HISS predicts that In4AlPAs4 (space group Imm2) has a calculated band-gap energy of 1.34 eV.
r²SCAN0 gives La2Zn2AsSbO2 (space group P4mm) a calculated band-gap energy of 1.71 eV.
r²SCAN predicts that Rb2K2SeS (space group Pmn21) (+0.5% biaxial strain in the (010) plane) has a calculated band-gap energy of 2.67 eV.
r²SCAN predicts that PbSi2CGe2 (space group P3m1) ((11-20) plane strained biaxially by +3%) has a calculated band-gap energy of 0.00 eV.
HSE06 gives Ge2Zn3O5 (space group Cm) a calculated band-gap energy of 3.17 eV.
r²SCAN+rVV10 gives LaCu2InO4 (space group P-3m1) ((0001) plane strained biaxially by -1.5%) a calculated band-gap energy of 0.78 eV.
PBEsol+D3 predicts that Sn2F3Br (space group Cmcm) (on the lattice of Sn2F3I) has a calculated band-gap energy of 2.70 eV.
HSE06 predicts that Si3GeSn2 (space group I-4m2) ((001) plane strained biaxially by +1%) has a calculated band-gap energy of 0.75 eV.
PBEsol0 predicts that ZnSc2ZrN4 (space group I-4) has a calculated band-gap energy of 4.42 eV.
MN12-SX predicts that ordered GaTe0.5S0.5 (space group R3m) (at a pressure of 1 GPa) has a calculated band-gap energy of 1.33 eV.
LAK predicts that Mg4GeSe3S2 (space group Cm) has a calculated band-gap energy of 1.31 eV.
HSE06 predicts that Sc2TeSe3 (space group P1) (-1.5% biaxial strain in the (010) plane) has a calculated band-gap energy of 0.77 eV.
HSE06 gives Rb3TaSeTe3 (space group R3m) (in the K3TaSeTe3 lattice) a calculated band-gap energy of 2.09 eV.
r²SCAN gives Mg2ZnP2 (space group P3m1) a calculated band-gap energy of 1.37 eV.
HSEsol predicts that NaZnAsO4 (space group I-4) (+2% uniaxial strain along [100], other dimensions held) has a calculated band-gap energy of 4.85 eV.
HSE06 predicts that SrCaPt3Zn (space group R3m) has a calculated band-gap energy of 0.00 eV.